| compound | system | theory | remark | largest Cl–Mo–N bond angle [deg] |
|---|---|---|---|---|
| gaseous MoCl4(NEt2)⁺ | singlet, cation of: tetrachloro(diethylamido)molybdenum | ωB97X-D3(BJ) | the ion is at best metastable | 119 |